DFT results

## cubic BN (boron nitride) (F-43m, #216), defect pair of a Mg substitutional on B and a N-site vacancy, charge -1, spin 1/2, about Cs symmetry, nucleus: B with 4 N at 1.54 to 1.57 Å, 2.45 Å from the atom with the most spin, mean of 2 alike
PBEsol on HSE06 geometries results
isotropic ¹¹B hyperfine coupling constant: 19.2 MHz
¹¹B anisotropic hyperfine constant b (A∥ = a + 2b): 1.97 MHz
¹¹B quadrupolar coupling constant C<sub>Q</sub>: -0.20 MHz
integrated spin magnetization in the atom's Voronoi volume: 0.020 electrons